Simulation summary

crystal  case  theory  remark  ⟨d(M–OH)⟩ for μ_3-OH on the P+ face [Å]  mean atoms-in-molecules (AIM) charge of OH shared by 3 cations on the positively poled face [e]  mean q_Bader of H2O bound to 1 cation (P+ surface) [e]
free-standing (011) slab of polar orthorhombic (Pca21) Hf0.5Zr0.5O2 with 8 cation layers  [001] polar axis, Hf and Zr on alternating atomic planes, adsorption of 4 H2O per face plus transfer of 1 H⁺ from the positive to the negative face in each 37 Å² cell  r2SCAN+rVV10  not checked against measurements  2.25  -0.68  -0.02